Simulation summary

IrAl in Pm-3m, no. 221, bound H–vacancy pair, with the vacancy on the Al site,, H at a site neighboring 2 Ir | DFT-r2SCAN (remark: the real crystal is probably full of vacancies, unlike this ideal one) | H vibrational energy ħω (lowest of three modes, frozen host lattice): 45 meV | energy quantum of the second-highest of the three localised hydrogen vibrations with the host held fixed: 154 meV | highest H vibrational frequency ħω in the rigid-lattice approximation: 158 meV
ordered Hf$_{0.5}$Zr$_{0.5}$O$_2$ in P2$_1$, no. 4, sodium substituting for zirconium (Na$_\text{Zr}$), chemically ordered alloy | r2SCAN with HSE06 band edges + a polaron self-interaction correction (remark: a charge may not be stable; the host's gap may be too narrow; the carriers probably lie mostly on the host's atoms) | (−1/−2) level relative to the valence band maximum: 1.31 eV | (−1/−2) level's depth below the conduction band minimum: 4.39 eV | (−2/−3) level relative to the valence band maximum: 1.40 eV | (−2/−3) level's depth below the conduction band minimum: 4.31 eV
methylated amorphous SiO2 (a model of SiOCH), with 2.8 Si-CH3 and 1.4 OH per nm², benzotriazole adsorbed, 1.45 nm² cell | rev-vdW-DF2//r2SCAN+rVV10 (remark: not checked against measurements; one patch of a glass that a learned potential made; the slab may have a lower form) | molecular adsorption energy, E(surface + molecule) − E(surface) − E(molecule): -0.90 eV
4H-SiC in P6$_3$mc, no. 186, gadolinium substituting for silicon (Gd$_\text{Si}$), 4H, Si(k) site, q = -1, defect concentration 1×10²⁰ cm⁻³, free-carrier scattering neglected, directionally averaged | r2SCAN + T-matrix and Boltzmann transport (remark: this method missed its lab check on dopants that give free carriers; the defect's scattering is probably a little low) | lattice thermal conductivity κ$_L$ at 300 K including only the force-constant perturbation of the defect: 193 W/(m K)
MgO in Fm-3m, Cr on Mg's site | DFT-r2SCAN | Q$_{Bader}$(Cr), q = +3: 2.18 e | Q$_{Bader}$(Cr), q = +2: 2.05 e | Q$_{Bader}$(Cr), q = +1: 1.80 e | Q$_{Bader}$(Cr), q = 0: 1.40 e
bare tungsten(110), dichlorobis(cyclopentadienyl)hafnium adsorbed on a full inhibitor layer of butanethiol (bound by BuSH → C4H9* + S* + ½ H2; 2.7 per nm²), cell footprint 1.48 nm², gas pressure set to 10 Pa | transition-state theory on rev-vdW-DF2//r2SCAN+rVV10 (remark: not checked against measurements; with estimated vibrations) | log₁₀ of the equilibrium fractional surface coverage of the undissociated molecule at 250 °C, reactions excluded: -7.1
interstitial H in a-InGaZnO$_4$ at a reduced density of 5.53 g/cm³, mean value over samples | DD-PBE0 (remark: a learned potential made the glass; the activation energy is too high, to judge by measurements) | percolation threshold energy for long-range hopping above the most stable site, charge state +1: 1.42 eV
gallium replacing one host atom in the outermost plane of the molybdenum (100) surface | rev-vdW-DF2 | perpendicular height of gallium measured from the outermost atoms of the clean surface: 0.13 Å | deviation of the gallium atom from the regular lattice position: 0.26 Å | shortest Ga–Mo distance: 2.75 Å | AIM atomic charge q_Ga: -0.22 e | Δr$_{max}$ (host atoms): 0.24 Å
GaP, copper substituting for gallium (Cu$_\text{Ga}$), charge state -2, free-carrier scattering neglected | PBEsol (partly with r2SCAN force constants) + T-matrix and Boltzmann transport (remark: the same calculation in r2SCAN missed its lab check on dopants that give free carriers; the defect's scattering is probably a little low; the change in the bonds probably reaches beyond the atoms calculated) | number density of defects degrading the 300 K lattice thermal conductivity by 10%: 4.1e+19 per cm³ | number density of defects degrading the 300 K lattice thermal conductivity by 50%: 5.7e+20 per cm³
Si interstitial in a-Ti$_{47}$N$_{33}$O$_{20}$, relaxation started from the biggest holes in the network, averaged over sites | DFT-r2SCAN (remark: a learned potential made the glass) | Bader effective charge of Si at its stable site, positive for electron loss: 1.72 e | Si Bader volume at the local minimum: 10.2 Å3 | local moment on the Si atom at its resting site: 0.0 μB | separation of the silicon atom from its closest neighbor in the relaxed state: 1.70 Å
w-Al$_{0.67}$Sc$_{0.33}$N:La with La at 8.33% of cation sites, +1% biaxially strained (0001) film, disorder represented by a single Al$_{28}$Sc$_{16}$La$_4$N$_{48}$ SQS, concerted polarization flip through the flat-layered hexagonal structure | DFT (LDA) (remark: not checked against measurements) | energy barrier for polarization reversal: 207.4 meV per formula unit | energy of the switched state referenced to the as-built state, dopants staying on the same sites: 12.0 meV per formula unit | spontaneous polarization P$_s$ (half the switched charge along c): 96.4 μC cm⁻²
S substituting for Ti at the coincidence interface of C54 TiSi2(001) with Si-terminated 3C-SiC(111), 1 solute atom/0.59 nm², supercell matching 3:7 surface cells, rotation θ = 10.7°, ε(SiC) = 1.6%, 1%, with a < b < c | DFT-PBEsol (remark: not checked against measurements; an idealized interface, with no sites tried inside the SiC; the solute relaxes over 1 Å off that site) | minimum segregation energy over all sites, relative to a substitutional site in bulk TiSi$_2$ (negative if bound): -2.61 eV
gas-phase reaction Al(C2H5)2(EtCp) → AlH(C2H5)(EtCp) + C2H4 | PBE0-D3(BJ) (remark: the same calculation in ωB97M-V missed its lab check) | ΔH$_{rxn}$ at 298 K: 127.8 kJ/mol | molar reaction entropy at 298 K, 1 bar: 159 J/(mol K)
gaseous nPrSH, name: 1-propanethiol | ωB97M-V//ωB97X-D3(BJ) | VIE: 9.19 eV | adiabatic ionization potential: 9.08 eV
gas-phase ion-pair formation e⁻ + Si(OH)(OEt)2 → Si(OEt)2⁺ + OH⁻ + e⁻ | ωB97M-V//ωB97X-D3(BJ) (remark: not checked against measurements) | thermodynamic threshold (T = 0 K): 9.86 eV
adsorbed IrO(Me-amd) on iridium (111), Me-amd: N,N'-dimethylacetamidinate | r2SCAN+rVV10//rev-vdW-DF2 (remark: the same calculation in rev-vdW-DF2 missed its lab check) | energy of formation from Ir(s), CH$_4$(g), NH$_3$(g), H$_2$O(g) and H$_2$(g): 4.76 eV
an interstitial O2 molecule in amorphous In-Ga-Zn oxide (In:Ga:Zn = 1:3:2), mean over sites beside voids | DD-PBE0 (remark: a learned potential made the glass; not checked against measurements, and a related check on crystals missed) | effective electron–electron correlation energy U: 0.14 eV
electron-impact dissociative attachment of ZnCl(NSi$_2$H$_6$) gas forming Zn(NSi$_2$H$_6$) and Cl⁻ | B2GP-PLYP-D3(BJ)//ωB97X-D3(BJ) (remark: not checked against measurements) | thermodynamic threshold (T = 0 K): 0.95 eV
monoclinic HfO$_2$, nitrogen–vacancy defect pair (N$_\text{O}$–V$_\text{O}$), charge -1, on the O site with 4 Hf at 2.14 to 2.25 Å, atom: O with 3 Hf at 2.02 to 2.15 Å and 1 N at 2.56 Å, 2.6 Å from the defect | PBEsol ΔSCF on r2SCAN geometries (remark: such values missed their lab check) | O 1s XPS chemical shift vs. the equivalent site in the defect-free crystal: -0.42 eV | O 1s core-level binding energy shift relative to the average over O sites in the perfect crystal: -0.66 eV
Ag in place of one Rh atom 0.8 Å below the Si-terminated MnP-type RhSi(011) surface, axes b < a < c | r2SCAN+rVV10 on rescaled rev-vdW-DF2 geometries (remark: the same calculation in rev-vdW-DF2 missed its lab check on pure metals) | substitution energy of Ag for Rh relative to bulk Ag and bulk Rh: 1.68 eV | segregation energy ΔE$_{seg}$ referenced to a like site 3.3 Å beneath the surface (negative values favour this site): -0.55 eV
gas-phase conversion of SiH$_3$N(CH$_3$)$_2$ to SiH$_3$Cl via protonolysis by HCl with release of HN(CH$_3$)$_2$ | ωB97M-V//ωB97X-D3(BJ) | Eckart tunneling coefficient of the highest-lying transition state at 100 °C: 1 | Eckart tunneling coefficient of the highest-lying transition state at 200 °C: 1 | Eckart tunneling coefficient of the highest-lying transition state at 300 °C: 1 | Eckart tunneling coefficient of the highest-lying transition state at 400 °C: 1
one He atom on freestanding N-doped porous graphene (one C₆ ring removed, N substituting for the 6 rim atoms) | transition-state theory on rev-vdW-DF2 on r2SCAN+rVV10 geometries (remark: not checked against measurements; rough, by a factor of ten or more; no tunnelling) | log10 of the crossing frequency in s⁻¹ through a single pore from the gas at 1 bar, 25 °C: 5.9 | log10 of the crossing frequency in s⁻¹ through a single pore from the gas at 1 bar, 400 °C: 6.9
BCl* → B* + Cl* on Ru(0001) | harmonic transition-state theory on rev-vdW-DF2 (remark: this method missed its lab check on barriers) | log10 of the forward rate constant in s⁻¹ at 200 °C: 5.8 | log10 of the forward rate constant in s⁻¹ at 300 °C: 6.9 | log10 of the forward rate constant in s⁻¹ at 400 °C: 7.7 | log10 of the site-normalized backward rate constant in s⁻¹ at unit coverages, 300 °C: 4.5
[Ru(OH)(H$_2$O)$_5$]2+ in water, octahedral, spin multiplicity 2 | ωB97M-V/SMD//B3LYP-D4 with 12 explicit outer waters | ⟨Σq_IAO⟩ of the outer waters: 0.67 e
a free-standing (100) film of 6 cation layers cut from brookite (Pbca) TiO2, indexed on a 9.2 × 5.4 × 5.1 Å cell, in-plane lattice relaxed, with areas as cut, bare | r2SCAN+rVV10 (remark: not checked against measurements) | d_1,2 (cation layers numbered from the surface, mean of both surfaces): 2.228 Å | d_2,3 (cation layers numbered from the surface, mean of both surfaces): 2.187 Å | d_3,4 (cation layers numbered from the surface, mean of both surfaces): 2.293 Å
amorphous MoO3 with 4.1 OH per nm² (a model of molybdenum's native oxide), reaction O-H* + MoO2Cl2 → O-MoO2Cl* + HCl at a full inhibitor layer of aniline (bound by aniline + OH* → C6H6N* + H2O; 2.7 per nm²), less one molecule per cell,, 1.46 nm² cell, gas at 10 Pa | transition-state theory on rev-vdW-DF2//r2SCAN+rVV10 (remark: not checked against measurements; a structure isn't fully relaxed; from a constrained structure, not a true saddle; one patch of a glass that a learned potential made; with estimated vibrations) | Arrhenius activation energy E$_a$ with the adsorbed state as initial state, T = 400 °C: 0.86 eV | log10 of the surface reaction rate constant relative to the adsorbed state, k in s⁻¹, T = 400 °C: 6.8 | base-10 logarithm of the reverse rate coefficient in s⁻¹ at 400 °C: 9.3
cyclo[CH$_2$CH$_2$CH$_2$CH$_2$CH$_2$CH$_2$](a) → cyclo[CH$_2$CH$_2$CH$_2$CH$_2$CH$_2$CH](a) + H(a) step on a Mo$_5$Si$_3$(110) slab with Si termination | harmonic transition-state theory on rev-vdW-DF2 (remark: this method missed its lab check on barriers; no saddle was found on the path) | log10 of the forward rate constant in s⁻¹ at 200 °C: 2.6 | log10 of the forward rate constant in s⁻¹ at 300 °C: 4.3 | log10 of the forward rate constant in s⁻¹ at 400 °C: 5.5 | log10 of the site-normalized backward rate constant in s⁻¹ at unit coverages, 300 °C: 3.1 | log10 of the reaction probability per incident gas molecule at 300 °C: -6.9
gaseous Ta(NEtMe)2⁻, triplet, anion of: bis(ethylmethylamido)tantalum | ωB97X-D3(BJ) (remark: a ground state's spin is unsure) | Hirshfeld partial charge on tantalum: -0.21 e | Hirshfeld charge on each ethylmethylamido ligand: -0.40 e | spin population (Hirshfeld) of the tantalum atom: 1.91 | Hirshfeld spin population on each ethylmethylamido ligand: 0.05
extra Ca atom in OSG (SiCOH) in which one quarter of the bridges are CH$_2$, E$_F$ halfway between the valence and conduction band edges | PBEsol on r2SCAN geometries (remark: not checked against measurements; the glass is a bond-switching model) | ground-state charge state: 2 e
the hcp Ru(0001) / 4 atomic planes of bcc Ta(110) / CsCl-type NiAl(110) junction, listed from the bottom up, matched at 15:12:8 surface cells, strained by up to 2.5%, each crystal's close-packed rows turned from the last one's by 4° then 4° | DFT-r2SCAN (remark: this method missed its lab check; an idealized interface) | work of adhesion (between the lower Ru and the Ta): 5.28 J/m² | work of adhesion per unit area between tantalum and the upper NiAl crystal: 3.62 J m⁻²
rhombohedral LaAlO$_3$, chlorine in an interstitial position (Cl$_\text{i}$), at the global minimum of its migration energy profile | DFT-PBEsol (remark: rough, as the host's stress is far from linear; a rival form or path lies close; depends on the cell's size; not checked against measurements) | charge-state +1 relaxation volume, Fermi level pinned to the valence band edge: 26.7 Å3 | ΔV$_{rel}$ (q = +1, E$_F$ = E$_C$): 25.5 Å3
solid CH3GeNO (SMILES O=C=[N][GeH3]), molecular crystal, orthorhombic, sp. gr. Pnma, 4 f.u. per unit cell | rev-vdW-DF2 | mean Ge-N bond length: 1.892 Å | closest approach of germanium and nitrogen atoms in different molecules: 2.95 Å | closest approach of germanium and carbon atoms in different molecules: 3.44 Å | shortest nonbonded Ge...Ge distance between molecules: 4.06 Å